DFT results

a-InGaZnO₄ at a low density of 4.75 g/cm³, O atom (bonded to 1 In, 1 Ga and 1 Zn; 3.50 Å from the defect) at an O vacancy (charge 0; the missing O was bonded to 2 In, 1 Ga and 1 Zn; nearest metals Zn at 1.8 Å, Ga at 1.9 Å, In at 2.6 Å, In at 2.6 Å and Ga at 3.3 Å)
functional: r2SCAN
remark: not checked against measurements; a learned potential made the glass; with the core hole its sign may differ
O 1s BE shift (initial state only) vs. mean O BE of the defect-free film: -0.31 eV
defect-induced initial-state shift in the O 1s binding energy of the same atom: -0.16 eV